First-principles data

When La substituting for Hf in polar orthorhombic HfO2 (space group Pca21, No. 29) (charge 0, spin 1/2, about C1 symmetry, nucleus: Hf with 7 O at 2.03 to 2.27 Å, 4.01 Å from the atom with the most spin) is calculated with r2SCAN on HSE06 geometries (remark: a lower, rearranged state exists; the electron may be partly the host's own; the isotropic part lacks core polarization), the isotropic ¹⁷⁷Hf hyperfine coupling a is 10.0 MHz and the axial ¹⁷⁷Hf hyperfine coupling b (A∥ = a + 2b) is 5.01 MHz.

We ran HSE06 + one-dimensional multiphonon theory on the N-vacancy pair (N_O–v_Zn) in wurtzite OZn (total spin moment of 2 μB in the +1 charge state and 1 μB in the 0 charge state, with a metastable structure in the +1 charge state) (remark: one charge is never the lowest (negative U); from an extrapolated curve; such values missed their lab check badly, and real capture can be far faster) and found that its direct multiphonon capture cross-section at 300 K (hole capture at charge 0) is 6.3e-18 cm², its direct multiphonon capture cross-section at 150 K (hole capture at charge 0) is 3.6e-18 cm², its direct multiphonon capture cross-section at 450 K (hole capture at charge 0) is 9.7e-18 cm², its direct multiphonon capture coefficient at 300 K (hole capture at charge 0) is 5.6e-11 cm³/s and its activation energy of the capture cross-section near 300 K (hole capture at charge 0) is 0.03 eV.

We ran HSE06 on r2SCAN geometries on BP (F-43m) at 3.12% Se occupancy of the P site (1.3×10²¹ Se atoms per cm³) (neutral dopants arranged periodically, fixed undoped r2SCAN cell, without spin-orbit interaction) (remark: this method missed its lab check) and found that its theoretical change in the band gap on doping (between the host-like band edges) is -0.039 eV.

We ran r²SCAN on a Ga atom (bonded to 4 O; 3.44 Å from the defect) at an O vacancy (charge +2; the missing O was bonded to 2 Ga and 1 Zn; nearest metals Ga at 2.0 Å, Zn at 2.2 Å, Ga at 2.2 Å, Ga at 2.9 Å and Ga at 2.9 Å) in amorphous In-Ga-Zn-O (In:Ga:Zn = 1:3:2) (remark: such values missed their lab check; a learned potential made the glass) and found that its quadrupole coupling C_Q of ⁷¹Ga is 14.0 MHz and its field-gradient asymmetry η is 0.77.

We ran HSE06 on the C-H pair (C_O–H_i) in cubic In2O3 (spin magnetic moments of 1 and 0 μB in charge states +2 and +1, respectively) (remark: it has rearranged away from the named sites; one charge is never the lowest (negative U); a lower electronic state was found; such barriers missed their lab check, and real ones can be far lower) and found that its classical capture barrier from the configuration-coordinate curves (electron capture at charge +2) is 0.07 eV and its Marcus capture barrier (electron capture at charge +2) is 0.06 eV.

When gaseous GaMe(NEt2) (name: (diethylamido)(methyl)gallium) is calculated with binary-encounter-Bethe (BEB) theory on G0W0 levels//ωB97X-D3(BJ) (remark: not checked against measurements), the total electron-impact ionization cross section at 50 eV is 20.3 Å², the total electron-impact ionization cross section at 70 eV is 21.3 Å², the total electron-impact ionization cross section at 100 eV is 20.6 Å², the total electron-impact ionization cross section at 200 eV is 16.4 Å², the total electron-impact ionization cross section at 500 eV is 9.82 Å² and the total electron-impact ionization cross section at 1000 eV is 6.04 Å².

When Ga on Si's site near the interface of SiO2 on the polar faces of GaN (5.9 Å into the amorphous SiO2 from interface 1, the Ga face, (0001), of GaN against SiO2, at a site bonded to 4 O) is calculated with HSE06 (remark: one site in one model; shallow levels aren't counted), the stable charge with the Fermi level at the VBM of GaN is 0.00 e and the stable charge with the Fermi level at the CBM of GaN is -1 e.

When a 3-atom Au cluster on bare RuO2(110) (lowest form found, unreacted with the surface) is calculated with PBEsol (remark: the same calculation in r2SCAN+rVV10 missed its lab check; the slab's magnetism may be an artefact), the binding energy per atom against isolated adatoms (positive if bound) is 0.89 eV, the energy to detach one atom as an isolated adatom is 1.01 eV, the energy per atom relative to the bulk metal is 0.96 eV and the binding energy per atom against free atoms (positive if bound) is 2.78 eV.

We ran r2SCAN+rVV10 on a parallel bilayer of WSi2N4 in AbBcBbA BcCaCcB stacking (at +2% biaxial strain, sites lettered from the bottom, anions in capitals) (remark: not checked against measurements) and found that its valence band maximum relative to the vacuum above (at Γ) is -4.855 eV, its share of the valence band maximum on layer 1 from the bottom is 95 %, its share of the valence band maximum on layer 2 from the bottom is 5 %, its conduction band minimum relative to the vacuum above (at K) is -3.280 eV, its share of the conduction band minimum on layer 1 from the bottom is 0.00 % and its share of the conduction band minimum on layer 2 from the bottom is 100 %.

When α-Ga2O3:W (R-3c) with 1.56% of Ga replaced by W (6.5 × 10^20 cm^-3) (neutral dopants arranged periodically, fixed undoped r2SCAN cell, without spin-orbit interaction) is calculated with TASK on r2SCAN geometries (remark: not checked against measurements; other states lie between the host-like edges), the theoretical change in the band gap on doping (between the host-like band edges) is 0.057 eV.

We ran r2SCAN on HSE06 geometries on the Si-Sr pair (Si_Zr–Sr_Zr) in m-O2Zr (charge -1, spin 1/2, about C1 symmetry, nucleus: Zr with 7 O at 2.07 to 2.28 Å, 2.17 Å from the atom with the most spin) (remark: this charge is never the stable one; the isotropic part lacks core polarization; in a test radical the isotropic part was over 25% off the all-electron value) and found that its axial ⁹¹Zr hyperfine coupling b (A∥ = a + 2b) is -1.61 MHz.

We ran rev-vdW-DF2 on a bilayer of H-MoSTe (S-Mo-Te from the bottom) on H-MoSTe (Te-Mo-S from the bottom) midway between AbA BcB and AbA CaC stacking (stacking sequence read from the bottom up, capital letters denote anions) (remark: not checked against measurements; sensitive to the choice of valence shells) and found that its energy relative to AbA BcB stacking is 19.40 meV per unit cell and its interlayer spacing between the facing atomic planes is 3.024 Å.

When diffusion of the interstitial O along the (101)[010] symmetric tilt grain boundary in θ-CuAl2 is calculated with PBEsol (remark: not checked against measurements; a lower structure of the clean boundary exists), the migration barrier (along [010]) is 2.03 eV, the migration barrier (along [-101]) is 2.03 eV, the migration barrier in the easiest direction minus the bulk's is 0.85 eV and the migration barrier in the easiest direction minus the bulk's, plus the segregation energy is 0.34 eV.

We ran ωB97X-D3(BJ) on the gas-phase ligand exchange W((CH3)3CN)2(N(CH3)2)2 + Si2H6 → WH((CH3)3CN)2(N(CH3)2) + CH3N(CH3)SiH2SiH3 and found that its activation entropy at 298 K and 1 bar (from separated reactants, singlet path) is -212.7 J/(mol K) and its zero-point contribution to the activation enthalpy (from separated reactants, singlet path) is 12.0 kJ/mol.

When the Mg-vacancy pair (Mg_Al–v_O) in theta-Al2O3 (charge 0, spin 1/2, on the O site with 3 Al at a mean 1.83 Å and the Al site with 6 O at a mean 1.93 Å, about C1 symmetry, nucleus: Al with 3 O at 1.74 to 1.78 Å, with the most spin) is calculated with DD-PBE0 on HSE06 geometries (remark: this charge is never the stable one), the quadrupole coupling eQVzz/h of ²⁷Al is 8.53 MHz and the net spin on the atom (in its Voronoi cell) is 0.460 electrons.

We ran r2SCAN + one-dimensional multiphonon theory with HSE06 coupling on Al on Si's site next to As on Si's site in α-quartz SiO2 (space group P3221) (net spin 0 μB at charge 0 and 1 μB at charge -1) (remark: one charge is never the lowest (negative U); the carrier changes its orbital on the way; from an extrapolated curve; such values missed their lab check badly, and real capture can be far faster) and found that its direct multiphonon capture cross-section at 300 K (electron capture at charge 0) is 8.9e-15 cm².

We ran B3LYP-D4/C-PCM with no outer waters on [Cu(C4H4O5)(H2O)3]⁻ dissolved in water (roughly seesaw, singlet, ligand bound by 1 carboxyl O, protonated at alcohol O; ligand, in any protonation state: L-malate) and found that its bond length from Cu to the ligand's carboxyl O is 1.968 Å, its shortest bond length from Cu to water is 2.018 Å and its longest bond length from Cu to water is 2.458 Å.

When an excess La atom in non-crystalline Ga2O3 (in charge state +3, mean value across supercells) is calculated with r2SCAN+rVV10 on r2SCAN geometries (remark: not checked against measurements; a learned potential made the glass), the barrier to migrate 10 Å from its lowest site is 3.72 eV.

When a Ga atom (bonded to 5 O; 3.51 Å from the defect) at an O vacancy holding one H (charge -1; as H on metal; the missing O was bonded to 2 Ga and 1 Zn; nearest metals Ga at 1.6 Å, Zn at 1.8 Å, Ga at 3.1 Å, Zn at 3.4 Å and Ga at 3.5 Å) in amorphous Ga-Zn oxide (Ga:Zn = 2:1) is calculated with r²SCAN (remark: not checked against measurements; a learned potential made the glass; metals trap two of the electrons; without the cell's charged background, about 0.2 eV higher per unit of positive charge; with the core hole its sign may differ), the initial-state Ga 1s binding-energy shift (relative to its element's mean in the defect-free film) is -0.09 eV and the initial-state Ga 1s binding-energy shift (relative to the same atom without the defect) is 0.11 eV.

We ran RPBE on diffusion of the pair of substitutional W and a vacancy on Si sites in bulk fluorite NiSi2 (remark: not checked against measurements) and found that its migration barrier is 2.43 eV.

When the aqueous cleavage of the Si-O bond of Si(OH)2F-OSiH3 (a cluster model of SiO2) by H3PO4 (3 further explicit waters, etchant at 1 mol/L, associative path) is calculated with PBE0-D3(BJ)/SMD//B3LYP-D4 (remark: this method missed its lab check), the Gibbs energy of the intermediate relative to the separated reactants (adduct, 25 °C) is 24.3 kJ/mol.

We ran r²SCAN on an ordered substitutional alloy with Au occupying 1/16 of the Cu sites in Cu (space group Fm-3m, No. 225) (neutral Cu15Au cell of space group Im-3m, uniaxial tension along [110], other stress components relaxed) and found that its transverse strain (perpendicular to the load and to [001], at 1% tensile strain) is 0.1 %, its transverse strain (perpendicular to the load and to [001], at 2.5% tensile strain) is 0.3 %, its transverse strain (perpendicular to the load and to [001], at 5% tensile strain) is 0.7 %, its transverse strain (perpendicular to the load and to [001], at 6.2% tensile strain) is 1.0 %, its transverse strain (perpendicular to the load and to [001], at 7.5% tensile strain) is 1.4 % and its transverse strain (perpendicular to the load and to [001], at 8.8% tensile strain) is 1.8 %.

When gaseous Zn(OH)(acac) (name: (acetylacetonato)(hydroxo)zinc) is calculated with binary-encounter-Bethe (BEB) theory on G0W0 levels//ωB97X-D3(BJ) (remark: not checked against measurements), the total electron-impact ionization cross section at 70 eV is 18.9 Å², the total electron-impact ionization cross section at 100 eV is 19.3 Å², the total electron-impact ionization cross section at 200 eV is 16.7 Å², the total electron-impact ionization cross section at 500 eV is 10.6 Å² and the total electron-impact ionization cross section at 1000 eV is 6.70 Å².

When the etch step (*Si)(*SiH)2SiBr + Br(g) → (*SiH)2SiBr2 + *Si• (Br• breaking the Si-Si back bond) on Si(110), with one H on each top Si atom (1.25 nm² cell) is calculated with r2SCAN+rVV10 (remark: this method missed its lab check on barriers; a barrierless path may exist; a lower path may exist; semilocal DFT tends to lower or remove radicals' barriers; the etchant has already bound at the start; the saddle covers only part of the step; the saddle may be that of another motion), the reverse barrier is 0.71 eV.

When the band of the wag of BH2 bonded to B and N (the lower in wavenumber of 2 such; 2 modes per cell) at the reacting site after the step N-H* + B2H6 → N-B2H5* + H2 on β-Si3N4(0001) covered with NH2 (6.0 nm⁻²) and NH (6.0 nm⁻²) (cell area 1.5 nm²) is calculated with r2SCAN+rVV10 (remark: the product may have lower forms), the share of the named motion in the band is 52 %.

We ran PBEsol on chemical (antisite) disorder in AlNb3 (space group Pm-3n, No. 223) (chemical long-range order 0.75 on a scale from 0 for random to 1 for ordered) and found that its density is 7.34 g/cm³ and its volume change from the perfect crystal with as many sites (uncertain by 0.5 points or more) is 0.4 %.

We ran HSE06 on an In vacancy with added 2 H near the interface of amorphous HfO2 on amorphous In2O3 (0.8 Å into the amorphous In2O3 from interface 1) (remark: one site in one model; not checked against measurements) and found that its binding energy (positive if bound) relative to 2 free H atoms (charge +1 before and after) is 8.84 eV, its binding energy (positive if bound) relative to 2 free H atoms (charge -1 before and after) is 9.33 eV and its binding energy (positive if bound) relative to 2 free H atoms (Fermi level at the CBM of amorphous In2O3) is 8.10 eV.

We ran r2SCAN-D4//ωB97X-D3(BJ) on gaseous ScCl2(OtBu) (name: (tert-butoxo)dichloroscandium) (remark: not checked against measurements) and found that its vertical ionization energy is 9.67 eV, its adiabatic ionization energy is 9.23 eV, its vertical electron affinity is 1.04 eV, its adiabatic electron affinity is 1.26 eV and its anion vertical detachment energy is 1.49 eV.

We ran r²SCAN on an O atom (bonded to 1 In, 1 Ga and 2 Zn; 2.68 Å from the defect) at an O vacancy holding one H (charge -1; as H on metal; the missing O was bonded to 3 In and 1 Zn; nearest metals In at 2.1 Å, Zn at 2.3 Å, In at 2.4 Å, In at 2.4 Å and In at 3.1 Å) in amorphous In-Ga-Zn-O (In:Ga:Zn = 1:3:6) (remark: such values missed their lab check; a learned potential made the glass; it may ionize in a larger cell; metals trap two of the electrons, and in HSE06 such forms are almost never as stable as charge +1) and found that its quadrupole coupling C_Q of ¹⁷O is -1.48 MHz and its field-gradient asymmetry η is 0.48.

We ran ωB97X-D3(BJ) on an intermediate of the gas-phase protolysis TiCpCl3 + N2H4 → Ti(NH2NH)CpCl2 + HCl (singlet PES, new Ti–N bond alongside the initial H–N bond, without any other reacting bonds) and found that its H-Cl distance (bond that the reaction forms) is 2.03 Å and its H-Cl Mayer bond order (bond that the reaction forms) is 0.25.

We ran r²SCAN on the As-Cl pair (As_Te–Cl_Te) in zincblende CdTe (space group F-43m, No. 216) (net charge 0 e) (remark: such values missed their lab check, which had only other elements) and found that its initial-state Cd 3d binding-energy shift from the perfect crystal (one atom 2.0 Å from the defect's centre) is -0.05 eV, its initial-state Cd 3d binding-energy shift from the perfect crystal (mean over 2 atoms 3.5 Å from the defect's centre) is -0.29 eV, its initial-state Cd 3d binding-energy shift from the perfect crystal (mean over 2 atoms 3.6 Å from the defect's centre) is 0.18 eV, its initial-state Te 3d binding-energy shift from the perfect crystal (mean over 2 atoms 3.8 Å from the defect's centre) is 0.01 eV, its initial-state Cd 3d binding-energy shift from the perfect crystal (one atom 4.9 Å from the defect's centre, the lower in value of 2 sorts there) is -0.33 eV and its initial-state Cd 3d binding-energy shift from the perfect crystal (one atom 4.9 Å from the defect's centre, the higher in value of 2 sorts there) is 0.22 eV.

When outward diffusion of F at the Si-terminated IrSi(011) surface (axes b < a < c, the most weakly bound atom of an adsorbed layer of 5.1 F atoms/nm² (4 per cell), with the others left on the surface, from its most stable site up to 2.15 Å deep to that on the surface) is calculated with rev-vdW-DF2 (remark: not checked against measurements; a host atom moved far off its site; a lower route may have been missed), the overall barrier (without zero-point energy) is 1.75 eV, the zero-point correction to the barrier is -0.01 eV and the rate prefactor (300 °C) is 4e+12 s⁻¹.